formula & case & theory & remark & reaction energy from total electronic energies [eV] & ΔG at 200 °C with each gas at 1 bar [eV] & ΔG at 300 °C with each gas at 1 bar [eV] & ΔG at 400 °C with each gas at 1 bar [eV] \\
\hline
reaction Ir(cod)Cp(g) + 23/5 N2H4(g) → Ir(s) + 46/5 HCN(g) + 11/2 H2(g) + 19/5 CH4(g) & cod: 1,5-cyclooctadiene & rev-vdW-DF2 & this method missed its lab check, putting depositions too far uphill & 6.48 & -5.00 & -6.94 & -8.89 \\